At the r²SCAN level, CdTe (#216) (in compression along [110], other stresses relaxed) shows a strain energy (at 0.8% compressive strain) of 0.3 meV/atom, a strain energy (at 2% compressive strain) of 1.8 meV/atom, a strain energy (at 4% compressive strain) of 7.4 meV/atom, a strain energy (at 6% compressive strain) of 17.3 meV/atom, a strain energy (at 8% compressive strain) of 31.7 meV/atom and a strain energy (at 10% compressive strain) of 51.2 meV/atom. At the r²SCAN + T-matrix and Boltzmann transport level, a substitutional titanium impurity at the carbon site (Ti_C) in beta-CSi (charge +1, 1 unpaired electron, Ti relaxed off the site, like an interstitial beside a vacancy, no free-carrier scattering, 1e20 defects/cm³) (remark: this method missed its lab check on dopants that give free carriers; the defect's scattering is probably a little low; leaves out scattering by the defect's spin or reorientation; may not be converged in the phonon mesh) shows a reduction of the lattice thermal conductivity at 300 K of 62 % and an added thermal resistivity at 300 K of 3.3 m K/kW.